DFT results

With transition-state theory on rev-vdW-DF2//r²SCAN+rVV10, we obtain for the reaction C4H9S* → C4H9* + S* at a full inhibitor layer of butanethiol (bound by BuSH → C4H9S* + ½ H2; 6.1 per nm²) on clean (110) facet of W (1.48 nm² periodic slab model) (remark: r2SCAN+rVV10 missed its lab check on layers' densities and losses; the loss may only thin the layer; the product can fall back, so it assumes a further step that takes 1 s; the products may lie far above their lowest places; with estimated vibrations) a log10 of the net rate per site in s⁻¹ at 150 °C, ignoring competing reactions of 3.7, a log10 of the net rate per site in s⁻¹ at 250 °C, ignoring competing reactions of 2.9, a log10 of the net rate per site in s⁻¹ at 350 °C, ignoring competing reactions of 2.4 and a log10 of the net rate per site in s⁻¹ at 450 °C, ignoring competing reactions of 2.0.
Calculations on the reaction [C4H9S]* + ZrCp(NMe2)3 → NMe2* + [C4H9S]Zr(C5H5)(NMe2)2 (ZrCp(NMe2)3 = (cyclopentadienyl)tris(dimethylamido)zirconium) at a full inhibitor layer of butanethiol (bound by BuSH → C4H9S* + ½ H2; 5.6 per nm²) on clean TiN(100) surface (1.78 nm² surface unit cell, gas-phase pressure of 10 Pa) with transition-state theory on rev-vdW-DF2//r²SCAN+rVV10 (remark: not checked against measurements; a structure isn't fully relaxed; from a constrained structure, not a true saddle; the reference layer relaxed to a lower form; with estimated vibrations) yield a log10[k(250 °C)/s⁻¹] for the adsorbed precursor state reacting of -67.2.
With rev-vdW-DF2//r²SCAN+rVV10, we obtain for the reaction [C6H4N3]* + HfCp(NMe2)3 → NMe2* + [C6H4N3]Hf(C5H5)(NMe2)2* (HfCp(NMe2)3 = (cyclopentadienyl)tris(dimethylamido)hafnium) at a full inhibitor layer of benzotriazole (bound by benzotriazole + OH* → C6H4N3* + H2O; 4.2 per nm²) on a-HfO<sub>2</sub> with a surface OH coverage of 6.7 per nm² (1.19 nm² periodic slab model) (remark: not checked against measurements; a product has no bond to the surface, and might desorb; one patch of a glass that a learned potential made) a ΔE<sub>rxn</sub> (separated reactants → adsorbed products) of -0.55 eV.
With r²SCAN+rVV10, we obtain for the reaction Si(NCO)4 → SiC4N4O4(CH3)* (in which the surface's Si-C bond parts, with what it took from the surface in brackets) on model SiOCH: methylated a-SiO<sub>2</sub>, 2.8 Si-CH<sub>3</sub> nm⁻², 1.4 OH nm⁻² (1.45 nm² periodic slab model) (remark: one patch of a glass that a learned potential made; the slab may have a lower form) a N–Si separation at the saddle point for the bond that forms of 1.98 Å, a C-C separation at the saddle point (bond formed in the reaction) of 1.97 Å, a Si–C separation at the saddle point for the bond that breaks of 2.07 Å and a lower bound on ν<sub>imag</sub> of the transition state of 483 cm^-1.